DFT results

1. InGaZnO<sub>4</sub> (amorphous, low density, 4.75 g/cm³), O atom (bonded to 1 Ga and 2 Zn; 3.56 Å from the defect) at an O vacancy (charge +2; the missing O was bonded to 1 In and 3 Zn; nearest metals In at 2.0 Å, Zn at 2.0 Å, Zn at 2.3 Å, Zn at 3.1 Å and Zn at 3.2 Å): r²SCAN (remark: not checked against measurements; a learned potential made the glass; without the cell's charged background, about 0.2 eV higher per unit of positive charge; with the core hole its sign may differ) ΔE<sub>B</sub>(O 1s, initial state) with respect to the pristine-film O average 0.24 eV, initial-state O 1s core-level shift (CLS) from the same atom's binding energy in the pristine structure 0.37 eV